Computed values

Ti3RhNi2 (P4/mmm); RPA@r²SCAN; formation energy per atom: -0.47 eV per atom
CaZn<sub>2</sub>PBr<sub>3</sub> (Pm); GW (G₀W₀@HSE06); calculated electronic band gap: 3.64 eV
SrLa<sub>2</sub>S<sub>2</sub>F<sub>4</sub> (I4/mmm); SevenNet-0+D3(BJ) (machine-learned potential); lowest Γ-point phonon frequency excluding acoustic modes (imaginary reported as negative): 66.12 cm^-1
HfZr2VN4 (P-6m2); DFT-PBEsol; formation energy per atom: -1.60 eV per atom
Nb<sub>3</sub>Ru<sub>2</sub>Mo<sub>2</sub> (R-3m); DFT (r2SCAN); calculated density: 10.03 g/cc; average distance from each atom to its closest neighbor: 2.721 Å; a-axis lattice constant: 4.449 Å; unit-cell parameter c: 19.49 Å; avg. NN distance at the Ru site (14 neighbors): 2.930 Å
Pt10InSn (C2/m); hybrid DFT (HSE06); mean atomic volume: 15.8 Å^3/atom
YAu2Ge2 (I4/mmm); DFT (r2SCAN); mean atomic volume: 19.8 Å^3/atom
SrAu<sub>3</sub>Zn<sub>2</sub> (P6/mmm); optB88-vdW; density of states within about 0.2 eV of the Fermi energy: 0.368 states/eV per atom